DFT results

MgZnF4 (P-421m, tetragonal), (100) facet, 7.1 Å thin film by GGA-PBE → surface energy 0.51 J/m²
Si8CGe7 (P1) by r2SCAN meta-GGA → lattice constant a 5.386 Å, lattice constant b 6.584 Å, lattice constant c 10.09 Å
Fe2Ni3 (Immm, orthorhombic) by GGA-PBE → volume 11.3 Å³ per atom
RuMo (R-3m, rhombohedral), (11-20) facet, 9.7 Å thin film by GGA-PBE → work function 4.20 eV
SrCaHf2O4F4 (Pm) by DFT-LDA (remark: doubtful) → mean electron mass 1.76 electron masses
Ga2NAs (P3m1), (11-20) surface, 7.3 Å film by GGA-PBE → surface energy 0.03 J/m²
sapphire (aluminum oxide), point defect V_O^{0}, calculated in a cell of 40 atoms by PBE0+D4 → calculated widest gap near the Fermi level 5.841 eV, calculated gap between filled and empty levels 5.841 eV [measured: undoped Al2O3 (α, R-3c): band gap = 8.8 eV (300 K)]
Sn3Ge2Si (P3m1, trigonal) by GGA-PBEsol → energy of formation 0.06 eV per atom
Y2Sc2InN5 (C2/m) by GGA-PBE → bulk modulus 168 GPa
SnGe7C4 (P3m1, trigonal) by GGA-PBE (remark: doubtful) → density of states within about 0.4 eV of the Fermi level 0.158 states/eV per atom
RuNi (R-3m, rhombohedral), (10-10) facet, 4.5 Å thin film by r2SCAN meta-GGA → density of states within about 0.2 eV of the Fermi level 1.884 states/eV per atom
TaW (Cmmm, orthorhombic), (100) facet, 9.6 Å thin film by r2SCAN meta-GGA → surface energy 3.75 J/m²